DFT results

DD-RSH-CAM gives Nb on Ti's site in rutile TiO2 in P42/mnm (remark: this method missed its lab check on levels) a zero phonon line (hole capture at charge 0) of 3.35 eV, a relaxation energy (hole capture at charge 0) of 1.03 eV, a mean phonon energy (hole capture at charge 0) of 81 meV, a lower bound on the Huang Rhys factor (hole capture at charge 0) of 12.7, a classical barrier to nonradiative capture (hole capture at charge 0) of 1.30 eV and an emission peak if radiative (hole capture at charge 0) of 2.32 eV.
r2SCAN+rVV10 with HSE06 band edges predicts that the point defect B(Mo) in 2H-MoS2 in P63/mmc, no. 194 (remark: this method missed its lab check on levels) has a zero phonon line (electron capture at charge 0) of 1.05 eV, a relaxation energy (electron capture at charge 0) of 0.03 eV and an emission width at 300 K (electron capture at charge 0) of 0.09 eV.
DFT-HSE06 predicts that the point defect Li(Sn) in rutile O2Sn in P42/mnm, no. 136 has a zero phonon line (hole capture at charge -2) of 1.54 eV, a relaxation energy (hole capture at charge -2) of 0.86 eV, a mean phonon energy (hole capture at charge -2) of 37 meV, a lower bound on the Huang Rhys factor (hole capture at charge -2) of 23.3, a classical barrier to nonradiative capture (hole capture at charge -2) of 0.14 eV and an emission peak if radiative (hole capture at charge -2) of 0.68 eV.
r2SCAN with HSE06 band edges predicts that the point defect Nb(Ge) in α-Ge (remark: an unsure finite-size correction; a charge may not be stable; this method missed its lab check on levels) has a zero phonon line (hole capture at charge -1) of 0.50 eV.
DFT-HSE06 predicts that interstitial As in GeSi3 in P-4m2 (an ordered alloy) (remark: a lower state may be missing; a charge may not be stable; this method missed its lab check on levels) has a zero phonon line (hole capture at charge 0) of 0.47 eV and a relaxation energy (hole capture at charge 0) of 0.33 eV.
r2SCAN+rVV10 with HSE06 band edges gives the point defect C(S) in 1T-HfS2 a zero phonon line (electron capture at charge +1) of 1.07 eV, a relaxation energy (electron capture at charge +1) of 0.49 eV, a mean phonon energy (electron capture at charge +1) of 37 meV, a lower bound on the Huang Rhys factor (electron capture at charge +1) of 13.3, a classical barrier to nonradiative capture (electron capture at charge +1) of 0.17 eV and an emission width at 300 K (electron capture at charge +1) of 0.40 eV.
DFT-HSE06 predicts that the point defect N(i) in ordered Hf0.5Zr0.5O2 in P21, no. 4 (atomically ordered alloy) (remark: a lower state may be missing; this method missed its lab check on levels) has a zero phonon line (hole capture at charge -1) of 2.89 eV, a relaxation energy (hole capture at charge -1) of 1.27 eV, an emission peak if radiative (hole capture at charge -1) of 1.62 eV and an emission width at 300 K (hole capture at charge -1) of 0.78 eV.
DD-RSH-CAM predicts that the point defect Sr(Si) in 3C-CSi in F-43m, no. 216 has a zero phonon line (electron capture at charge +1) of 1.37 eV, a relaxation energy (electron capture at charge +1) of 0.39 eV, a mean phonon energy (electron capture at charge +1) of 55 meV, a lower bound on the Huang Rhys factor (electron capture at charge +1) of 7.1, a classical barrier to nonradiative capture (electron capture at charge +1) of 0.60 eV and an emission peak if radiative (electron capture at charge +1) of 0.97 eV.
DFT-HSE06 gives the point defect W(i) in ordered Sc0.125Al0.875N in Cm, no. 8 (atomically ordered alloy) (remark: a lower state may be missing; this method missed its lab check on levels) a zero phonon line (hole capture at charge +1) of 2.96 eV, a relaxation energy (hole capture at charge +1) of 0.59 eV, a mean phonon energy (hole capture at charge +1) of 79 meV, a lower bound on the Huang Rhys factor (hole capture at charge +1) of 7.5, a classical barrier to nonradiative capture (hole capture at charge +1) of 2.36 eV and an emission peak if radiative (hole capture at charge +1) of 2.37 eV.
r2SCAN with HSE06 band edges predicts that the point defect Rh(Al) in sapphire (Al2O3) has a zero phonon line (hole capture at charge -1) of 5.58 eV, a relaxation energy (hole capture at charge -1) of 1.49 eV, a mean phonon energy (hole capture at charge -1) of 77 meV, a lower bound on the Huang Rhys factor (hole capture at charge -1) of 19.3, a classical barrier to nonradiative capture (hole capture at charge -1) of 2.80 eV and an emission width at 300 K (hole capture at charge -1) of 0.84 eV.
DFT-HSE06 gives the point defect B(i) in ferroelectric LiNbO3 in R3c, no. 161 (remark: a lower state may be missing; a less sure level; this method missed its lab check on levels) a zero phonon line (hole capture at charge +2) of 4.23 eV, a relaxation energy (hole capture at charge +2) of 0.59 eV, a mean phonon energy (hole capture at charge +2) of 98 meV, a lower bound on the Huang Rhys factor (hole capture at charge +2) of 6.0, a classical barrier to nonradiative capture (hole capture at charge +2) of 5.67 eV and an emission peak if radiative (hole capture at charge +2) of 3.64 eV.
DFT-HSE06 predicts that the point defect C(i) in zinc-blende AlP (remark: a lower state may be missing; this method missed its lab check on levels) has a zero phonon line (electron capture at charge +1) of 1.43 eV, a relaxation energy (electron capture at charge +1) of 0.35 eV, a mean phonon energy (electron capture at charge +1) of 68 meV, a lower bound on the Huang Rhys factor (electron capture at charge +1) of 5.1, a classical barrier to nonradiative capture (electron capture at charge +1) of 0.85 eV and an emission peak if radiative (electron capture at charge +1) of 1.08 eV.
r2SCAN with HSE06 band edges gives the point defect Pt(Si) in α-N4Si3 in P31c, no. 159 (at the 6c position, 4 × N at ⟨d⟩ = 1.74 Å) a zero phonon line (electron capture at charge 0) of 3.46 eV, a relaxation energy (electron capture at charge 0) of 0.76 eV, a mean phonon energy (electron capture at charge 0) of 89 meV, a classical barrier to nonradiative capture (electron capture at charge 0) of 2.43 eV and an emission width at 300 K (electron capture at charge 0) of 0.63 eV.
DFT-HSE06 gives O on N's site in Si2CN4 in Aea2 (on the 8b site with 1 C neighbours at a mean 1.21 Å) (remark: this method missed its lab check on levels) a zero phonon line (electron capture at charge +1) of 2.93 eV, a relaxation energy (electron capture at charge +1) of 2.64 eV, a mean phonon energy (electron capture at charge +1) of 44 meV, a lower bound on the Huang Rhys factor (electron capture at charge +1) of 59.8 and a classical barrier to nonradiative capture (electron capture at charge +1) of 0.01 eV.
DD-RSH-CAM gives the point defect W(i) in CuAu-I Ga0.5Al0.5As (atomically ordered alloy) (remark: a lower state may be missing; this method missed its lab check on levels) a zero phonon line (electron capture at charge +1) of 1.02 eV, a relaxation energy (electron capture at charge +1) of 0.15 eV, a mean phonon energy (electron capture at charge +1) of 31 meV, a lower bound on the Huang Rhys factor (electron capture at charge +1) of 4.7, a classical barrier to nonradiative capture (electron capture at charge +1) of 1.31 eV and an emission peak if radiative (electron capture at charge +1) of 0.88 eV.
DFT-HSE06 predicts that the point defect B(S) in tungstenite (S2W) in P63/mmc, no. 194 (remark: not converged with the cell's size) has a zero phonon line (electron capture at charge 0) of 1.42 eV, a relaxation energy (electron capture at charge 0) of 0.05 eV, an emission peak if radiative (electron capture at charge 0) of 1.37 eV and an emission width at 300 K (electron capture at charge 0) of 0.11 eV.
DFT-HSE06 gives Mo on Y's site in YAl3N4 in Cm (an ordered alloy) a zero phonon line (hole capture at charge +1) of 1.92 eV, a relaxation energy (hole capture at charge +1) of 0.73 eV, a mean phonon energy (hole capture at charge +1) of 81 meV, a lower bound on the Huang Rhys factor (hole capture at charge +1) of 9.0, a classical barrier to nonradiative capture (hole capture at charge +1) of 0.49 eV and an emission peak if radiative (hole capture at charge +1) of 1.19 eV.
r2SCAN with HSE06 band edges gives interstitial C in ZrO2 in Pca21 (remark: a lower state may be missing) a zero phonon line (hole capture at charge +3) of 2.87 eV, a relaxation energy (hole capture at charge +3) of 1.83 eV, a mean phonon energy (hole capture at charge +3) of 83 meV, a lower bound on the Huang Rhys factor (hole capture at charge +3) of 21.9, a classical barrier to nonradiative capture (hole capture at charge +3) of 0.15 eV and an emission width at 300 K (hole capture at charge +3) of 0.96 eV.
r2SCAN+rVV10 with HSE06 band edges predicts that the point defect Ru(i) in monoclinic As2Te3 (remark: a lower state may be missing; this method missed its lab check on levels) has a zero phonon line (electron capture at charge +1) of 0.51 eV.
r2SCAN with HSE06 band edges predicts that the point defect S(C) in B4C in Cm, no. 8 (site 2a, first coordination shell 6 × B, average site–B distance 1.74 Å) has a zero phonon line (hole capture at charge +1) of 2.16 eV, a relaxation energy (hole capture at charge +1) of 0.37 eV, a mean phonon energy (hole capture at charge +1) of 75 meV, a lower bound on the Huang Rhys factor (hole capture at charge +1) of 5.0, a classical barrier to nonradiative capture (hole capture at charge +1) of 2.14 eV and an emission width at 300 K (hole capture at charge +1) of 0.42 eV.
DFT-HSE06 predicts that the point defect N(i) in ordered In0.75Al0.25As in P-43m, no. 215 (atomically ordered alloy) (remark: a lower state may be missing; this method missed its lab check on levels) has a zero phonon line (electron capture at charge +1) of 0.74 eV and a relaxation energy (electron capture at charge +1) of 1.21 eV.
DD-RSH-CAM predicts that the point defect Ru(i) in wurtzite BeO (remark: a lower state may be missing; this method missed its lab check on levels) has a zero phonon line (hole capture at charge +1) of 6.67 eV, a relaxation energy (hole capture at charge +1) of 1.82 eV, a mean phonon energy (hole capture at charge +1) of 97 meV, a lower bound on the Huang Rhys factor (hole capture at charge +1) of 18.7, a classical barrier to nonradiative capture (hole capture at charge +1) of 3.23 eV and an emission peak if radiative (hole capture at charge +1) of 4.85 eV.
DD-RSH-CAM predicts that Mo on Dy's site in Dy2O3 in Ia-3 (on the 8a site with 6 O neighbours at a mean 2.28 Å) has a zero phonon line (electron capture at charge +2) of 3.43 eV, a relaxation energy (electron capture at charge +2) of 1.12 eV, a mean phonon energy (electron capture at charge +2) of 81 meV, a lower bound on the Huang Rhys factor (electron capture at charge +2) of 13.8, a classical barrier to nonradiative capture (electron capture at charge +2) of 1.20 eV and an emission peak if radiative (electron capture at charge +2) of 2.32 eV.
DFT-HSE06 gives the point defect Zn(i) in zeta-Nb2O5 (remark: a lower state may be missing; this method missed its lab check on levels) a zero phonon line (hole capture at charge +1) of 3.81 eV, a relaxation energy (hole capture at charge +1) of 0.74 eV, a mean phonon energy (hole capture at charge +1) of 89 meV, a lower bound on the Huang Rhys factor (hole capture at charge +1) of 8.3, a classical barrier to nonradiative capture (hole capture at charge +1) of 3.21 eV and an emission peak if radiative (hole capture at charge +1) of 3.08 eV.